Relaxed structures from a DFT study of an N vacancy near the interface of Al2SiO5 on GaN(0001)

They can include metastable forms and reference structures, such as a clean host or a free molecule. Learned potentials proposed many of the starting structures, and made any amorphous part.

A periodic cell (Al30Ga75H4N74O76Si15, net moment 1 μB), relaxed in r2SCAN:
274
Lattice="11.4785 0 0 -0.4415 11.47 0 0.5053 -0.5656 23.5528" pbc="T T T"
N 3.595 0.939 0.02
N 7.245 8.619 0.043
N 1.003 10.148 0.037
N 0.47 1.672 0.056
N 2.702 3.981 0.078
N 8.083 5.568 0.077
N 10.291 7.86 0.068
N 9.391 10.881 0.082
Ga 8.468 0.735 0.499
Ga 5.398 1.51 0.481
Ga 7.579 3.748 0.546
Ga 3.644 7.547 0.538
Ga 10.692 3.014 0.648
Ga 4.514 4.53 0.576
Ga 1.422 5.309 0.629
Ga 9.883 6.018 0.615
Ga 6.702 6.84 0.626
Ga 5.855 9.844 0.561
Ga 2.826 10.567 0.581
Ga 2.245 2.209 0.673
Ga 0.594 8.347 0.663
Ga 8.942 9.092 0.728
Ga -0.321 11.388 0.722
N 8.486 0.695 2.483
N 5.422 1.463 2.457
N 7.611 3.755 2.513
N 4.517 4.514 2.548
N 3.622 7.578 2.537
N 5.853 9.892 2.529
N 2.77 10.638 2.543
N 2.291 2.213 2.594
N 10.697 2.99 2.594
N 1.431 5.311 2.579
N 9.836 6.053 2.573
N 6.73 6.824 2.585
N 0.573 8.353 2.599
N 8.953 9.111 2.646
N -0.329 11.384 2.642
Ga 3.661 0.957 3.147
Ga 6.727 0.197 3.165
Ga 0.537 1.709 3.248
Ga 8.918 2.478 3.174
Ga 5.844 3.246 3.153
Ga 2.756 4.013 3.186
Ga 11.149 4.777 3.216
Ga 8.055 5.54 3.183
Ga 4.951 6.304 3.172
Ga 1.89 7.075 3.236
Ga 10.284 7.83 3.239
Ga 7.161 8.607 3.214
Ga 4.083 9.36 3.176
Ga 9.367 10.906 3.235
Ga 1.031 10.133 3.251
N 6.734 0.187 5.13
N 3.663 1.01 5.082
N 8.931 2.467 5.132
N 5.85 3.256 5.113
N 2.747 4.01 5.145
N 8.057 5.539 5.143
N 4.947 6.311 5.133
N 4.066 9.378 5.15
N 0.546 1.695 5.195
N 11.148 4.764 5.163
N 1.871 7.071 5.182
N 10.282 7.843 5.187
N 7.157 8.609 5.17
N 1.042 10.142 5.215
N 9.391 10.894 5.184
Ga 8.499 0.69 5.795
Ga 5.416 1.479 5.755
Ga 2.318 2.229 5.787
Ga 10.695 2.977 5.787
Ga 7.61 3.748 5.764
Ga 4.515 4.524 5.763
Ga 1.435 5.28 5.797
Ga 9.827 6.046 5.782
Ga 6.711 6.809 5.769
Ga 3.64 7.588 5.796
Ga 0.573 8.358 5.84
Ga 8.93 9.105 5.805
Ga 5.82 9.877 5.802
Ga 2.815 10.729 5.83
Ga 0.127 -0.094 5.853
N 8.511 0.663 7.747
N 5.39 1.453 7.703
N 10.7 2.952 7.739
N 7.6 3.722 7.719
N 4.499 4.509 7.717
N 1.435 5.249 7.745
N 9.828 6.025 7.726
N 6.695 6.793 7.721
N 3.622 7.562 7.744
N 11.632 -0.15 7.824
N 2.307 2.175 7.758
N 0.558 8.33 7.79
N 8.909 9.085 7.76
N 5.747 9.863 7.762
Ga 6.714 0.183 8.338
Ga 3.624 0.808 8.274
Ga 8.045 5.525 8.309
Ga 0.53 1.665 8.393
Ga 8.934 2.458 8.374
Ga 5.814 3.238 8.353
Ga 2.758 3.976 8.387
Ga 11.149 4.739 8.359
Ga 4.936 6.277 8.401
Ga 1.874 7.031 8.403
Ga 10.26 7.813 8.376
Ga 7.12 8.579 8.368
Ga 9.375 10.846 8.438
Ga 3.958 9.322 8.483
Ga 1.085 10.067 8.559
N 8.063 5.531 10.235
N 6.706 0.209 10.259
N 3.626 0.851 10.3
N 8.941 2.474 10.335
N 5.803 3.244 10.298
N 11.161 4.734 10.311
N 1.889 7.025 10.339
N 10.299 7.792 10.317
N 7.134 8.553 10.305
N 0.493 1.665 10.357
N 2.737 3.969 10.355
N 4.928 6.238 10.36
N 4.068 9.273 10.426
N 9.3 10.838 10.416
N 0.956 10.138 10.584
Ga 2.291 2.154 10.848
Ga 7.587 3.775 10.848
Ga 5.379 1.438 10.898
Ga 9.821 6.015 10.857
Ga 6.708 6.762 10.89
Ga 5.843 9.871 10.904
Ga 8.428 0.698 10.964
Ga 10.695 2.984 10.976
Ga 4.493 4.482 11.041
Ga 1.43 5.263 10.966
Ga 0.571 8.282 10.986
Ga 8.899 9 11.016
Ga 11.47 -0.084 11.075
Ga 3.633 7.491 11.134
Ga 2.804 10.566 11.143
H 8.992 8.636 12.496
O 6.03 10.351 12.606
O 2.239 2.046 12.719
O 7.551 3.82 12.697
O 9.783 5.655 12.705
O 6.832 6.4 12.678
O 8.334 1.08 12.832
O 5.429 1.798 12.768
O 0.974 8.128 12.795
O 11.071 0.369 12.918
O 11.101 3.142 12.883
O 4.148 4.152 12.912
O 1.184 5.428 12.869
O 3.57 7.052 12.912
O 3.328 10.448 12.902
Al 7.083 2.247 13.395
Al 0.619 1.764 13.508
Al 11.133 4.815 13.492
Al 8.177 5.417 13.505
Al 3.856 2.231 13.596
Al 2.133 6.655 13.794
Al 9.492 0.188 13.893
O 8.137 10.093 14.027
Si 6.449 10.078 14.099
Si 0.553 8.81 14.208
Al 6.343 7.041 14.282
Si 4.265 4.763 14.443
O 1.335 10.199 14.436
Si 2.873 10.798 14.392
O 10.491 8.88 14.477
O 8.119 7.032 14.618
O 5.932 8.649 14.622
O 3.451 0.898 14.662
O 5.551 5.594 14.844
O 8.739 4.47 14.883
Al 8.831 8.628 14.854
O 7.078 2.403 15.066
O 4.079 3.248 15.13
O 2.939 5.509 15.104
O 1.154 7.538 15.117
O 6.464 -0.279 15.158
O 0.791 1.723 15.182
O 11.185 5.241 15.267
O 9.719 0.764 15.471
O 3.549 10.279 15.854
Si 9.753 4.755 16.03
O 8.627 9.224 16.43
Al 0.088 6.751 16.453
Al 1.058 0.827 16.573
Si 6.662 2.446 16.568
Al 5.608 -0.366 16.653
Al 3.618 2.402 16.744
O 5.298 1.526 16.842
O 10.1 3.369 16.857
O 0.75 10.578 16.872
Al 9.488 1.386 17.013
O 1.768 3.512 16.963
Al 2.774 5.048 16.965
O 9.691 6.115 16.957
O 6.601 3.901 17.212
O 2.68 0.982 17.31
O 1.456 6.177 17.434
O 11.151 8.148 17.423
Al 2.652 10.644 17.402
O 7.767 1.617 17.517
Al 11.712 3.248 17.703
O 4.002 3.892 17.745
O 3.887 6.624 17.69
O 6.706 6.794 17.728
Si 8.143 9.709 17.836
O 6.53 10.14 17.756
O 11.306 1.398 17.882
Si 0.384 9.429 17.978
O 9.362 -0.271 18.234
Al 8.426 6.746 18.229
O 2.02 9.064 18.198
O 4.209 10.817 18.221
Al 2.406 7.332 18.45
Si 5.316 6.91 18.52
Al 5.557 4.091 18.588
O 8.433 8.454 18.835
O 11.314 4.117 19.155
Al 5.443 10.073 19.217
O 11.241 10.206 19.214
Al 10.745 0.16 19.253
O 8.821 5.319 19.272
O 4.966 8.314 19.279
Al 7.54 1.736 19.378
O 9.166 2.55 19.431
O 5.379 5.594 19.546
O 6.203 2.83 19.633
Si 9.757 4.097 19.657
O 7.098 0.088 19.96
O 2.068 6.976 20.057
O 10.682 0.91 20.904
O 5.359 10.032 21.081
O 1.749 -0.362 21.296
O 7.67 1.986 21.336
O 1.419 2.576 21.304
O 10.121 3.819 21.285
O 2.329 4.737 21.304
O 9.394 7.307 21.302
O 6.362 7.504 21.342
O 8.052 9.865 21.339
O 4.615 2.626 21.41
O 2.936 9.057 21.36
Al 9.439 2.148 21.541
Si 6.247 2.947 21.506
O 6.707 4.49 21.494
Al 5.676 5.884 21.502
O 0.282 6.031 21.472
Si 2.425 6.364 21.497
O 4.058 6.688 21.502
Al 4.615 8.445 21.523
O 0.237 8.657 21.452
Si 6.765 10.81 21.473
Al 0.462 4.241 21.569
Al 7.938 8.147 21.691
Al 0.833 0.999 21.754
Al 3.054 3.217 21.785
Si 1.525 9.602 21.813
Si 10.879 7.325 21.862
H 4.051 0.373 22.552
H 8.551 5.018 22.609
H 9.903 10.236 22.615
N 7.189 -0.331 23.247
N 9.472 1.943 23.433
N 6.322 2.708 23.41
N 2.32 6.536 23.372
N 11.696 4.179 23.513
N 5.482 5.73 23.529
N 4.638 8.749 23.49

A periodic cell (Al30Ga75H4N74O76Si15, charge -2, net moment 1 μB), relaxed in r2SCAN:
274
Lattice="11.4785 0 0 -0.4415 11.47 0 0.5053 -0.5656 23.5528" pbc="T T T"
N 3.594 0.941 0
N 0.466 1.672 0.038
N 7.24 8.618 0.034
N 0.999 10.147 0.02
N 2.7 3.985 0.065
N 8.08 5.568 0.069
N 10.285 7.858 0.054
N 9.386 10.88 0.066
Ga 8.467 0.732 0.508
Ga 5.397 1.512 0.473
Ga 7.577 3.749 0.552
Ga 4.511 4.533 0.579
Ga 1.42 5.309 0.634
Ga 9.881 6.017 0.618
Ga 6.699 6.84 0.631
Ga 3.644 7.551 0.551
Ga 5.849 9.842 0.569
Ga 2.823 10.57 0.58
Ga 2.242 2.21 0.665
Ga 10.693 3.012 0.655
Ga 0.59 8.344 0.656
Ga 8.938 9.093 0.728
Ga -0.326 11.389 0.714
N 5.429 1.468 2.43
N 8.487 0.695 2.477
N 7.612 3.757 2.507
N 4.514 4.519 2.54
N 3.62 7.584 2.53
N 5.847 9.893 2.521
N 2.765 10.642 2.521
N 2.283 2.219 2.571
N 10.697 2.989 2.591
N 1.431 5.31 2.575
N 9.834 6.05 2.566
N 6.726 6.825 2.58
N 0.57 8.345 2.577
N 8.949 9.111 2.637
N -0.336 11.388 2.621
Ga 3.662 0.964 3.136
Ga 6.724 0.198 3.169
Ga 8.918 2.476 3.184
Ga 5.842 3.247 3.157
Ga 2.755 4.008 3.198
Ga 11.15 4.776 3.227
Ga 8.052 5.542 3.192
Ga 4.945 6.311 3.188
Ga 1.89 7.077 3.244
Ga 10.283 7.831 3.242
Ga 7.155 8.611 3.225
Ga 4.071 9.374 3.205
Ga 1.025 10.13 3.248
Ga 9.37 10.904 3.245
Ga 0.541 1.703 3.256
N 3.68 1.043 5.027
N 6.739 0.188 5.117
N 8.938 2.465 5.133
N 5.859 3.272 5.102
N 2.748 4.012 5.146
N 8.057 5.541 5.141
N 4.941 6.322 5.138
N 4.05 9.399 5.149
N 0.555 1.688 5.192
N 11.152 4.76 5.167
N 1.875 7.07 5.177
N 10.27 7.834 5.176
N 7.152 8.611 5.167
N 1.015 10.126 5.17
N 9.389 10.892 5.183
Ga 5.415 1.483 5.748
Ga 8.496 0.682 5.806
Ga 2.34 2.211 5.803
Ga 10.709 2.965 5.799
Ga 7.615 3.747 5.772
Ga 4.517 4.53 5.772
Ga 1.444 5.283 5.811
Ga 9.829 6.044 5.792
Ga 6.708 6.815 5.78
Ga 3.636 7.623 5.824
Ga 0.569 8.359 5.841
Ga 8.926 9.103 5.815
Ga 5.798 9.882 5.824
Ga 0.142 -0.113 5.87
Ga 2.779 10.785 5.938
N 5.454 1.491 7.681
N 10.721 2.934 7.747
N 7.622 3.727 7.721
N 4.509 4.518 7.722
N 9.826 6.004 7.732
N 6.701 6.79 7.728
N 0.168 -0.179 7.834
N 8.526 0.655 7.753
N 2.343 2.151 7.768
N 1.45 5.236 7.755
N 3.628 7.589 7.762
N 0.522 8.263 7.771
N 8.915 9.073 7.766
N 5.765 9.855 7.766
Ga 3.7 0.663 8.186
Ga 6.709 0.172 8.33
Ga 5.828 3.242 8.347
Ga 8.047 5.522 8.312
Ga 0.569 1.629 8.391
Ga 8.947 2.447 8.369
Ga 2.771 3.945 8.383
Ga 11.162 4.727 8.357
Ga 4.924 6.304 8.398
Ga 1.885 7.036 8.403
Ga 10.257 7.798 8.379
Ga 7.111 8.591 8.366
Ga 9.399 10.836 8.439
Ga 1.208 9.996 8.521
Ga 3.819 9.44 8.553
N 8.066 5.526 10.243
N 6.708 0.204 10.262
N 3.626 0.848 10.331
N 8.945 2.469 10.337
N 5.812 3.237 10.301
N 11.164 4.726 10.318
N 10.305 7.785 10.332
N 7.145 8.548 10.311
N 0.498 1.655 10.368
N 2.74 3.959 10.359
N 4.933 6.228 10.363
N 1.896 7.019 10.356
N 9.303 10.834 10.427
N 4.085 9.243 10.518
N 0.95 10.131 10.656
Ga 2.305 2.134 10.847
Ga 7.59 3.767 10.841
Ga 5.366 1.426 10.887
Ga 9.826 6.01 10.852
Ga 6.707 6.762 10.88
Ga 5.843 9.864 10.908
Ga 8.426 0.69 10.956
Ga 10.703 2.969 10.963
Ga 4.496 4.472 11.022
Ga 1.439 5.256 10.954
Ga 0.584 8.287 10.993
Ga 8.905 8.996 11.018
Ga 11.482 -0.103 11.081
Ga 3.649 7.481 11.155
Ga 2.809 10.563 11.153
H 8.985 8.636 12.508
O 6.065 10.363 12.611
O 2.231 2.061 12.742
O 7.552 3.824 12.698
O 9.781 5.657 12.713
O 6.831 6.404 12.678
O 8.332 1.089 12.836
O 5.428 1.8 12.779
O 1.002 8.1 12.83
O 11.062 0.375 12.938
O 11.088 3.14 12.893
O 4.152 4.154 12.908
O 1.188 5.418 12.873
O 3.587 7.016 12.941
O 3.348 10.5 12.94
Al 7.077 2.251 13.387
Al 0.612 1.767 13.507
Al 11.136 4.813 13.477
Al 8.171 5.419 13.494
Al 3.854 2.242 13.589
Al 2.118 6.665 13.783
Al 9.49 0.205 13.891
Si 6.455 10.087 14.104
O 8.145 10.106 14.05
Si 0.568 8.81 14.225
Al 6.339 7.05 14.271
Si 4.257 4.785 14.427
Si 2.872 10.83 14.413
O 10.506 8.873 14.496
O 1.341 10.206 14.457
O 8.116 7.041 14.62
O 5.936 8.658 14.631
O 3.438 0.935 14.713
Al 8.837 8.633 14.844
O 8.7 4.486 14.898
O 5.539 5.614 14.851
O 7.079 2.397 15.064
O 4.087 3.268 15.126
O 2.925 5.507 15.108
O 1.161 7.543 15.149
O 6.464 -0.279 15.172
O 0.77 1.712 15.19
O 11.171 5.24 15.261
O 9.704 0.76 15.482
O 3.545 10.297 15.876
Si 9.74 4.76 16.02
O 8.637 9.211 16.435
Al 0.085 6.746 16.456
Al 1.043 0.809 16.571
Si 6.647 2.442 16.559
Al 5.6 -0.366 16.657
Al 3.6 2.383 16.701
O 5.285 1.521 16.839
O 10.086 3.364 16.838
O 1.756 3.504 16.933
Al 2.766 5.034 16.945
O 0.741 10.563 16.885
Al 9.473 1.404 17.012
O 9.69 6.112 16.96
O 6.581 3.895 17.207
O 2.66 0.977 17.327
O 1.451 6.16 17.439
Al 2.647 10.646 17.421
O 7.748 1.61 17.514
O 11.153 8.128 17.456
Al 11.704 3.24 17.672
O 3.98 3.87 17.739
O 3.882 6.617 17.684
O 6.706 6.786 17.728
Si 8.141 9.703 17.834
O 6.527 10.132 17.758
O 11.296 1.393 17.877
Si 0.38 9.419 17.993
O 9.349 -0.277 18.24
Al 8.425 6.741 18.228
O 2.018 9.059 18.211
O 4.206 10.82 18.237
Al 2.401 7.318 18.448
Si 5.312 6.899 18.513
Al 5.532 4.076 18.58
O 8.427 8.448 18.835
O 11.309 4.111 19.122
Al 10.733 0.163 19.247
Al 5.443 10.063 19.216
O 11.228 10.207 19.219
O 8.821 5.311 19.268
O 4.964 8.308 19.263
Al 7.538 1.738 19.375
O 9.167 2.544 19.393
O 5.368 5.583 19.536
O 6.199 2.826 19.626
Si 9.76 4.085 19.638
O 7.092 0.093 19.964
O 2.06 6.97 20.058
O 10.678 0.911 20.898
O 5.361 10.024 21.072
O 1.743 -0.367 21.278
O 7.68 2.003 21.32
O 1.419 2.575 21.29
O 10.126 3.801 21.264
O 2.323 4.737 21.294
O 9.388 7.314 21.287
O 6.36 7.503 21.328
O 2.935 9.058 21.342
O 8.049 9.86 21.323
O 4.614 2.642 21.396
O 0.24 8.645 21.436
Si 6.249 2.955 21.505
O 6.713 4.497 21.478
Al 5.677 5.884 21.506
O 0.251 6.017 21.452
Si 2.435 6.362 21.495
O 4.061 6.687 21.485
Al 4.611 8.444 21.53
Si 6.764 10.806 21.471
Al 9.441 2.143 21.555
Al 0.459 4.239 21.576
Al 0.833 0.997 21.744
Al 7.933 8.147 21.692
Al 3.051 3.22 21.78
Si 1.523 9.598 21.804
Si 10.871 7.319 21.853
H 4.049 0.372 22.532
H 8.545 5.019 22.602
H 9.892 10.235 22.6
N 7.189 -0.329 23.233
N 9.471 1.942 23.434
N 6.321 2.713 23.393
N 2.318 6.535 23.354
N 11.694 4.177 23.507
N 5.479 5.732 23.517
N 4.635 8.747 23.477

A periodic cell (Al30Ga75H4N74O76Si15, charge -4, net moment 1 μB), relaxed in r2SCAN:
274
Lattice="11.4785 0 0 -0.4415 11.47 0 0.5053 -0.5656 23.5528" pbc="T T T"
N 0.47 1.665 0.035
N 10.289 7.85 0.04
N 7.246 8.615 0.026
N 1.005 10.14 0.011
N 2.704 3.98 0.056
N 8.088 5.559 0.061
N 9.394 10.873 0.065
Ga 8.463 0.714 0.524
Ga 5.404 1.505 0.466
Ga 7.578 3.745 0.568
Ga 4.518 4.524 0.569
Ga 1.421 5.305 0.628
Ga 9.887 6.012 0.62
Ga 6.709 6.836 0.629
Ga 3.646 7.538 0.554
Ga 5.858 9.846 0.569
Ga 2.83 10.566 0.585
Ga 2.249 2.204 0.662
Ga 10.704 3.006 0.667
Ga 0.592 8.341 0.656
Ga 8.944 9.086 0.729
Ga -0.318 11.38 0.722
N 5.429 1.465 2.425
N 8.489 0.689 2.49
N 7.609 3.756 2.518
N 4.521 4.51 2.529
N 3.622 7.57 2.521
N 5.858 9.889 2.517
N 2.774 10.636 2.522
N 2.284 2.218 2.568
N 10.699 2.99 2.596
N 1.429 5.31 2.567
N 9.839 6.052 2.568
N 6.732 6.822 2.575
N 0.576 8.352 2.581
N 8.956 9.104 2.639
N -0.327 11.381 2.63
Ga 3.664 0.961 3.138
Ga 6.723 0.194 3.175
Ga 8.918 2.471 3.192
Ga 5.841 3.236 3.168
Ga 2.756 4.01 3.192
Ga 11.152 4.776 3.234
Ga 8.058 5.54 3.2
Ga 4.953 6.3 3.185
Ga 1.89 7.076 3.244
Ga 7.16 8.608 3.231
Ga 4.086 9.359 3.193
Ga 0.541 1.703 3.26
Ga 10.293 7.831 3.254
Ga 1.042 10.134 3.275
Ga 9.373 10.9 3.253
N 3.667 1.041 5.028
N 6.728 0.18 5.131
N 8.933 2.462 5.144
N 5.854 3.251 5.119
N 2.745 4.022 5.14
N 4.954 6.302 5.134
N 4.078 9.364 5.124
N 0.544 1.694 5.193
N 11.151 4.763 5.175
N 8.064 5.536 5.154
N 1.874 7.077 5.18
N 10.291 7.843 5.194
N 7.165 8.602 5.177
N 1.048 10.148 5.21
N 9.389 10.89 5.191
Ga 8.488 0.679 5.811
Ga 5.391 1.464 5.773
Ga 2.325 2.225 5.793
Ga 10.699 2.97 5.806
Ga 7.609 3.742 5.78
Ga 4.516 4.518 5.775
Ga 1.441 5.293 5.814
Ga 9.834 6.053 5.803
Ga 6.713 6.808 5.785
Ga 3.647 7.6 5.814
Ga 8.935 9.103 5.826
Ga 5.804 9.867 5.827
Ga 0.137 -0.102 5.882
Ga 0.59 8.383 5.867
Ga 2.842 10.762 5.955
N 5.34 1.426 7.718
N 7.588 3.717 7.736
N 4.504 4.49 7.728
N 9.832 6.036 7.75
N 6.705 6.783 7.737
N 11.583 -0.14 7.836
N 8.48 0.66 7.763
N 2.267 2.243 7.752
N 10.684 2.958 7.759
N 1.427 5.277 7.763
N 3.643 7.5 7.751
N 0.575 8.368 7.811
N 8.917 9.079 7.781
N 5.766 9.835 7.781
Ga 3.473 0.67 8.179
Ga 6.668 0.164 8.338
Ga 5.791 3.192 8.349
Ga 8.049 5.52 8.313
Ga 0.531 1.653 8.393
Ga 8.922 2.447 8.374
Ga 2.748 3.987 8.382
Ga 11.151 4.741 8.362
Ga 4.942 6.259 8.402
Ga 1.883 7.066 8.411
Ga 10.294 7.84 8.386
Ga 7.122 8.58 8.374
Ga 9.368 10.851 8.445
Ga 3.845 9.34 8.474
Ga 1.252 10.157 8.598
N 6.701 0.199 10.275
N 3.627 0.844 10.35
N 5.808 3.23 10.308
N 11.164 4.732 10.331
N 8.068 5.527 10.251
N 10.312 7.794 10.346
N 7.152 8.543 10.321
N 0.489 1.659 10.385
N 8.937 2.467 10.35
N 2.736 3.962 10.365
N 4.939 6.22 10.374
N 1.901 7.026 10.369
N 9.297 10.839 10.447
N 4.092 9.239 10.49
N 0.946 10.137 10.73
Ga 2.3 2.132 10.845
Ga 7.584 3.768 10.834
Ga 9.827 6.019 10.848
Ga 5.359 1.424 10.89
Ga 6.709 6.761 10.884
Ga 5.842 9.855 10.901
Ga 8.418 0.69 10.967
Ga 10.694 2.975 10.969
Ga 4.493 4.466 11.019
Ga 1.441 5.262 10.955
Ga 0.588 8.293 11.005
Ga 8.908 9 11.029
Ga 11.472 -0.094 11.105
Ga 3.659 7.484 11.152
Ga 2.82 10.557 11.15
H 8.977 8.639 12.523
O 6.079 10.333 12.612
O 2.223 2.081 12.748
O 7.548 3.838 12.698
O 9.785 5.675 12.719
O 6.836 6.419 12.69
O 5.423 1.804 12.788
O 8.32 1.099 12.856
O 11.079 3.155 12.912
O 4.154 4.16 12.914
O 1.202 5.422 12.882
O 1.011 8.085 12.852
O 3.372 10.469 12.945
O 11.047 0.394 12.97
O 3.601 7.029 12.95
Al 7.066 2.267 13.382
Al 0.607 1.783 13.512
Al 11.144 4.831 13.47
Al 8.173 5.428 13.489
Al 3.85 2.253 13.587
Al 2.125 6.681 13.781
Al 9.48 0.237 13.925
Si 6.459 10.091 14.111
O 8.149 10.126 14.071
Si 0.577 8.815 14.234
Al 6.345 7.058 14.283
Si 4.257 4.793 14.428
O 1.342 10.218 14.446
Si 2.88 10.828 14.403
O 10.515 8.869 14.508
O 8.122 7.055 14.632
O 3.437 0.933 14.696
O 5.949 8.666 14.662
Al 8.843 8.647 14.849
O 8.694 4.502 14.899
O 5.539 5.622 14.858
O 7.052 2.419 15.056
O 4.075 3.276 15.13
O 2.93 5.522 15.111
O 6.451 -0.267 15.165
O 0.772 1.716 15.196
O 1.177 7.561 15.171
O 11.177 5.26 15.254
O 9.692 0.787 15.522
O 3.542 10.296 15.873
Si 9.747 4.772 16.008
O 8.667 9.238 16.439
Si 6.615 2.438 16.549
Al 0.094 6.749 16.46
Al 1.02 0.777 16.558
Al 5.597 -0.355 16.656
Al 3.561 2.396 16.704
O 5.247 1.526 16.824
O 10.109 3.37 16.798
O 1.784 3.503 16.906
Al 2.785 5.047 16.946
O 0.735 10.536 16.871
O 9.696 6.118 16.955
Al 9.454 1.455 17.052
O 6.57 3.889 17.202
O 2.639 0.965 17.315
O 1.458 6.156 17.441
Al 2.645 10.643 17.416
O 7.697 1.574 17.484
O 11.158 8.112 17.483
Al 0.247 3.226 17.634
O 3.884 6.607 17.673
O 6.717 6.775 17.709
O 6.528 10.129 17.747
O 3.977 3.87 17.752
Si 8.145 9.71 17.836
O 11.31 1.388 17.866
Si 0.38 9.412 18.002
Al 8.431 6.73 18.229
O 2.021 9.058 18.216
O 4.204 10.823 18.23
O 9.336 -0.269 18.263
Si 5.323 6.893 18.495
Al 2.409 7.315 18.452
Al 5.533 4.069 18.584
O 8.426 8.441 18.82
O 11.321 4.103 19.074
Al 10.731 0.175 19.248
O 9.188 2.523 19.217
O 8.832 5.285 19.246
O 4.966 8.306 19.22
Al 5.443 10.06 19.208
O 11.224 10.215 19.212
Al 7.554 1.731 19.356
O 5.378 5.583 19.52
O 6.215 2.82 19.614
Si 9.771 4.043 19.584
O 7.067 0.101 19.952
O 2.055 6.957 20.055
O 10.681 0.913 20.897
O 5.361 10.009 21.054
O 10.128 3.737 21.206
O 1.741 -0.382 21.265
O 7.738 2.038 21.267
O 1.429 2.565 21.272
O 2.318 4.736 21.284
O 9.383 7.33 21.267
O 6.363 7.506 21.312
O 2.939 9.05 21.328
O 8.041 9.86 21.294
O 4.627 2.682 21.369
O 11.674 5.985 21.413
O 0.252 8.624 21.419
Si 6.271 2.964 21.488
O 6.737 4.505 21.454
Al 5.692 5.884 21.511
Si 2.456 6.358 21.491
O 4.075 6.683 21.462
Al 4.615 8.444 21.548
Si 6.759 10.809 21.458
Al 9.467 2.111 21.624
Al 0.454 4.227 21.566
Al 0.847 0.99 21.745
Al 7.931 8.153 21.692
Al 3.056 3.22 21.774
Si 10.865 7.305 21.839
Si 1.526 9.585 21.8
H 4.053 0.364 22.52
H 8.55 5.006 22.593
H 9.903 10.235 22.598
N 7.189 -0.326 23.212
N 2.316 6.534 23.33
N 6.335 2.705 23.363
N 4.104 0.37 23.541
N 9.476 1.932 23.468
N 11.695 4.166 23.489
N 5.488 5.727 23.501
N 4.64 8.737 23.476
